| Formula | Symmetry | System | Method | Remark | Result |
|---|---|---|---|---|---|
| iridium monosilicide (IrSi) | Pnma, no. 62 | substitutional Os on the Si site | optB86b-vdW on r2SCAN geometries | not checked against measurements | solution energy of Os relative to bulk Os and bulk Si 3.65 eV |
| zirconium monocarbide (ZrC) | Fm3̄m, no. 225 | substitutional Zn on the Zr site | optB86b-vdW on r2SCAN geometries | not checked against measurements | solution energy of Zn relative to bulk Zn and bulk Zr 6.48 eV |
| one excess Zr atom in hydrogenated a-SiCN at 39 at.% H | - | in charge state +3, EF = (E_VBM + E_CBM)/2, averaged over the most favourable site per cell | r2SCAN | not checked against measurements; the glass is a bond-switching model; the glass settled further in some cells | E_sol vs. bulk Zr 4.65 eV; insertion energy relative to an isolated Zr atom -1.02 eV |
| additional platinum atom in the amorphous Ti₄₂Si₈N₅₀ matrix | - | inserted into the largest voids, then relaxed, average over sites | PBEsol on r2SCAN geometries | not checked against measurements; a learned potential made the glass; the glass settled further at some sites | E_sol vs. bulk Pt -0.49 eV |
| amorphous SiO_x (x = 1.75) in a supercell of composition Si₄₀O₇₀ | - | one He atom, most favorable site in one cell, center to nearest glass atom 3.12 Å before insertion, shortest contact after insertion 3.12 Å for He–O | r2SCAN+rVV10 | not checked against measurements; the glass is a bond-switching model; a structure isn't fully relaxed | ΔE_sol (free gas → dissolved state, negative if exothermic) -0.04 eV; ZPE term in the dissolution energy 0.01 eV |
| tantalum mononitride (TaN) | P6̄m2, no. 187 | Cl trapped at a vacancy of Ta, Cl coordinated by 6 N and 7 Ta, vacancy formation energy included, Cl from HCl releasing H₂, removed Ta referenced to elemental Ta | r2SCAN+rVV10 on rescaled r2SCAN geometries | not checked against measurements | solution energy without ZPE correction 7.97 eV; solution energy with zero-point vibrational energy (ZPVE) evaluated at the r2SCAN level 7.97 eV |
| N₃Ta₄ | I4/mmm, no. 139 | substitutional Rh on the N site, rocksalt superstructure with ordered vacancies, minimum over the inequivalent sites | r2SCAN | not checked against measurements; the ideal crystal is unstable in this method | solution energy of Rh relative to bulk Rh and N₂ 6.74 eV |
| WN | Pm-3m | Ge on N's site | PBEsol on r2SCAN geometries | not checked against measurements | solution energy of Ge relative to bulk Ge and N₂ 4.74 eV |
| V2N | P-31m | Li on V's site | r2SCAN | not checked against measurements | solution energy of Li relative to bulk Li and bulk V 1.23 eV |
| iridium dioxide (IrO₂) | P4₂/mnm, no. 136 | interstitial Pd atom | r2SCAN | not checked against measurements | E_sol(Pd) vs. bulk Pd 5.26 eV |
| vitreous As₂Se₃ | - | one HF molecule, most favorable site in one cell, center to nearest glass atom 3.04 Å before insertion, shortest contact after insertion 2.23 Å for H–Se | r2SCAN+rVV10 | not checked against measurements; a learned potential made the glass | ΔE_sol (free gas → dissolved state, negative if exothermic) -0.54 eV; ZPE term in the dissolution energy 0.05 eV |
| extra manganese atom in organosilicate glass (SiCOH) in which every Si bears one methyl group | - | charge state 0, averaged over the lowest-energy site in each cell | DD-PBE0 on r2SCAN geometries | not checked against measurements; the glass is a bond-switching model | insertion energy relative to an isolated Mn atom -0.47 eV |
| an extra In atom in amorphous TaC | - | relaxed from the largest voids, mean over sites | PBEsol on r2SCAN geometries | not checked against measurements; a learned potential made the glass; the glass settled further at some sites | E_sol vs. bulk In 0.72 eV |
| diniobium nitride (Nb₂N) | P3̄1m, no. 162 | interstitial Mn atom | optB86b-vdW on r2SCAN geometries | not checked against measurements; it pushes an atom of N off its site | E_sol(Mn) vs. bulk Mn 4.34 eV |
| CoTi | Pm3̄m, no. 221 | interstitial C atom, C at the most stable site, with 2 Co and 4 Ti neighbors, relative to diamond | PBEsol on rescaled r2SCAN geometries | not checked against measurements; run without spin, though r2SCAN and PBEsol would make the crystal ferromagnetic | solution energy without ZPE correction -0.80 eV |
| dititanium nitride (Ti₂N) | P4₂/mnm, no. 136 | substitutional Pd on the Ti site | PBEsol on r2SCAN geometries | not checked against measurements | solution energy of Pd relative to bulk Pd and bulk Ti 2.78 eV |
| NiSi | Pnma | interstitial P, most stable site, P taken from PH3 with release of H2 | RPBE on rescaled r2SCAN geometries | not checked against measurements; the lowest interstitial has a host atom off its site, which may take a high barrier to reach; in the undisturbed crystal it would dissolve less, bind to vacancies much more strongly and perhaps move faster | solution energy without ZPE correction 2.68 eV; solution energy with zero-point vibrational energy (ZPVE) evaluated at the r2SCAN level 2.51 eV |
| additional rhodium atom in the amorphous Al₃O₃N matrix | - | in charge state +2, EF = (E_VBM + E_CBM)/2, averaged over the most favourable site per cell | HSE06 on r2SCAN geometries | not checked against measurements; a learned potential made the glass | insertion energy relative to an isolated Rh atom -1.55 eV |
| ScAl | Pm-3m | La on Sc's site | r2SCAN | not checked against measurements; may not be converged with the cell's size | solution energy of La relative to bulk La and bulk Sc 0.95 eV |
| an extra Zr atom in amorphous W36Si14N50 | - | relaxed from the largest voids, mean over sites | r2SCAN | not checked against measurements; a learned potential made the glass | E_sol vs. bulk Zr -2.46 eV |
| additional strontium atom in the amorphous Si₂N₂O matrix | - | charge state 0, averaged over the lowest-energy site in each cell | PBEsol on r2SCAN geometries | not checked against measurements; a learned potential made the glass; the guest binds to a flaw of the glass in some cells; the glass settled further in some cells | E_sol vs. bulk Sr -1.98 eV; insertion energy relative to an isolated Sr atom -3.79 eV |
| additional molybdenum atom in the amorphous Y₂Si₂O₇ matrix | - | charge state 0, averaged over the lowest-energy site in each cell | HSE06 on r2SCAN geometries | not checked against measurements; a learned potential made the glass | insertion energy relative to an isolated Mo atom -1.29 eV |
| tungsten semicarbide (W₂C) | P3̄1m, no. 162 | substitutional Au on the C site, lowest-energy inequivalent site, rich limits bounded by the elemental phases or spontaneous vacancy formation, competing compounds not considered | RPBE on r2SCAN geometries | not checked against measurements | defect formation energy of dissolved Au, W-rich chemical potentials, bulk Au reference 5.89 eV; defect formation energy of dissolved Au, C-rich chemical potentials, bulk Au reference 5.99 eV |
| TiSi2 | Fddd | Bi on Si's site | RPBE on r2SCAN geometries | not checked against measurements | solution energy of Bi relative to bulk Bi and bulk Si 2.42 eV |